| crystal | space group | system | method | remark | result |
|---|---|---|---|---|---|
| CdBe3S2Te2 | Pm | - | DFT (PBEsol) | - | V/N 20.5 Å³ per atom |
| TlGa3Al2P6 | P3m1 | - | DFT (PBEsol) | - | V/N 21.3 Å³ per atom |
| Ta4Nb3 | P6/mmm | - | r2SCAN meta-GGA | - | V/N 18.4 Å³ per atom |
| MgZn2Ge3As6 | C2 | - | SevenNet-0 (machine-learned potential) | - | V/N 24.2 Å³ per atom |
| AgZn2AlSe3S | Cm | - | DD-RSH-CAM | - | calculated bandgap energy 2.96 eV |
| IrSbP | P21/c | (001) plane strained biaxially by -1.5% | DFT (PBEsol) | - | E(ε) − E(0) 10.08 meV/atom; avg. in-plane stress (+ = tension) -5.978 GPa |
| InNiSb | F-43m | - | DFT-LDA | - | enthalpy of formation -0.13 eV/atom |
| RuAgO3 | Pmmm | - | DFT (PBEsol) | - | electronic density of states near the Fermi level (within about 0.2 eV) 0.581 states/eV per atom; shear modulus (VRH average) 45.99 GPa; isotropic Young's modulus in the Voigt–Reuss–Hill (VRH) scheme 126.2 GPa; Hill-averaged Poisson ratio 0.372; vL (polycrystal) 5.577 km/s; aggregate shear-wave velocity VS 2.520 km/s |
| AuGaTe2 | I-42d | - | rev-vdW-DF2 | - | minimum optical phonon frequency ω_min at the Γ point (imaginary modes negative) -32.68 1/cm |
| Be2Hg2ZnS5 | I-4m2 | - | DFT (PBEsol) | without LO-TO splitting | ω_max(Γ) 563 1/cm |
| Ag2GeTe2S | Cmc21 | - | DFT (PBEsol) | without LO-TO splitting | ω_max(Γ) 306 1/cm |
| LiInS2 (lithium indium disulfide) | R-3m | - | r2SCAN+rVV10 | doubtful | mh* (harmonic average over directions) 0.718 m₀ |